Calculations on Pd at the Rh/β-Si₃N₄ coincidence phase boundary, (111) plane of Rh against (0001) plane of β-Si₃N₄ (one solute atom per 1.56 nm², matched at 25:3 surface cells, rotated by 30°, Si3N4 strained by 2% and 2%) with RPBE (remark: the same calculation in r2SCAN missed its lab check; an idealized interface, with no sites tried inside the Si3N4; the fracture surfaces are metastable; includes a transfer of charge that parted faces wouldn't have) yield a Rice-Wang change in cleavage work per impurity atom (negative when embrittling), impurity left on the Si₃N₄ side of the cleaved interface of 0.48 eV. With GGA-PBEsol, we obtain for Mn at the coincidence boundary between Mo (110) and hexagonal wurtzite AlN (0001̄) terminated by N (one solute atom per 0.84 nm², matched at 6:5 surface cells, rotated by 19.5°, AlN strained by 1.4% and -0.6%) (remark: the same calculation in r2SCAN missed its lab check; an idealized interface, with no sites tried inside the AlN) a Rice-Wang embrittlement energy per solute atom, signed negative for embrittlers and positive for cohesion enhancers, solute ending up on the Mo fracture surface of 0.12 eV. With r²SCAN, we obtain for Si replacing Ta at the (112̄1) twin boundary in TaN with the WC structure (one solute atom per 0.66 nm²) (remark: not checked against measurements; the host has moments that may be an artifact) a ΔW_sep per solute atom (Rice-Wang), solute at the most stable site of either fracture surface, negative for embrittlement of -2.64 eV, a change in work of separation per area, solute in the most favourable surface site on either side of the fracture of -0.64 J m-2 and a free-surface segregation energy ΔE_seg^FS in TaN, relative to the solute on a substitutional bulk site, for the most stable site on either fracture surface (negative = segregation favored) of -5.50 eV. Calculations on Cr at the coincidence interface of Cu(111) with Ru(0001) (one solute atom per 0.72 nm², matched at 13:12 surface cells, rotated by 16.1°, Ru strained by -2.7% and -2.7%) with GGA-PBEsol (remark: the same calculation in r2SCAN missed its lab check; an idealized interface, with no sites tried inside the Ru; the conductor would break within itself first) yield a Rice-Wang embrittlement energy per solute atom, signed negative for embrittlers and positive for cohesion enhancers, solute ending up on the Ru fracture surface of 0.71 eV. With GGA-PBEsol, we obtain for N at the Mo(110)/Ti(0001) coincidence interface (one solute atom per 1.05 nm², matched at 15:14 surface cells, rotated by 0.4°, Ti strained by 1.4% and -0.6%) (remark: the same calculation in r2SCAN missed its lab check; an idealized interface, with no sites tried inside the Ti; the partner has distorted) a Rice-Wang embrittlement energy per solute atom, signed negative for embrittlers and positive for cohesion enhancers, solute ending up on the Ti fracture surface of 0.20 eV. Calculations on the coherent Ir(111)/Ru(0001) interface doped with Mo (one solute atom per 0.77 nm², matched at 1:1 surface cells, rotated by 0°, Ru strained by 0.5% and 0.5%) with GGA-PBEsol (remark: the same calculation in r2SCAN missed its lab check; an idealized interface, with no sites tried inside the Ru; the conductor would break within itself first) yield a Rice-Wang embrittlement energy per solute atom, signed negative for embrittlers and positive for cohesion enhancers, solute ending up on the Ir fracture surface of -0.45 eV. Calculations on Ru at the coincidence interface of Mo(110) with Ru(0001) (one solute atom per 1.05 nm², matched at 15:16 surface cells, rotated by 24.7°, Ru strained by 3% and 0.9%) with RPBE (remark: the same calculation in r2SCAN missed its lab check; an idealized interface, with no sites tried inside the Ru) yield a Rice-Wang embrittlement energy per solute atom, signed negative for embrittlers and positive for cohesion enhancers, solute ending up on the Mo fracture surface of -0.19 eV. Calculations on F at the Cu(111)/B1-TaN(111) CSL interface (Ta termination) (one solute atom per 0.72 nm², matched at 13:9 surface cells, rotated by 13.9°, TaN strained by -2.3% and -2.3%) with r²SCAN (remark: this method missed its lab check; an idealized interface, with no sites tried inside the TaN; the partner has distorted; the conductor would break within itself first) yield a Rice-Wang embrittlement energy per solute atom, signed negative for embrittlers and positive for cohesion enhancers, solute ending up on the Cu fracture surface of -0.93 eV and a change in work of separation per unit area (solute on the Cu fracture surface) of -0.21 J m-2. Calculations on H at the Cu(111)/Mo(110) coincidence interface (one solute atom per 1.11 nm², matched at 10:8 surface cells, rotated by 5.3°, Mo strained by 0.3% and -1.7%) with r²SCAN (remark: this method missed its lab check; an idealized interface, with no sites tried inside the Mo; the conductor would break within itself first) yield a Rice-Wang embrittlement energy per solute atom, signed negative for embrittlers and positive for cohesion enhancers, solute ending up on the Mo fracture surface of -0.78 eV and a change in work of separation per unit area (solute on the Mo fracture surface) of -0.11 J m-2. Calculations on O solute atom at the [11̄0]-axis Σ3 symmetric tilt CSL boundary on the (111) plane of bcc Ta (one solute atom per 0.76 nm²) with r²SCAN (remark: only its sign was checked against measurements; the host has moments that may be an artifact) yield a ΔW_sep per solute atom (Rice-Wang), solute at the most stable site of either fracture surface, negative for embrittlement of -0.55 eV and a change in work of separation per area, solute in the most favourable surface site on either side of the fracture of -0.12 J m-2. Calculations on Ni on the Si site at the (112)[11̄0] symmetric tilt grain boundary in C11b WSi₂ (one solute atom per 0.82 nm²) with GGA-PBEsol (remark: not checked against measurements) yield a ΔW_sep per solute atom (Rice-Wang), solute at the most stable site of either fracture surface, negative for embrittlement of 0.71 eV. Calculations on Sb solute at the Σ9(221)[11̄0] STGB in bcc Mo (one solute atom per 0.89 nm²) with GGA-PBEsol (remark: only its sign in r2SCAN was checked against measurements) yield a change in ideal work of separation per segregant atom, Rice-Wang thermodynamic model, segregant remaining at its as-fractured site (negative if embrittling) of -1.54 eV.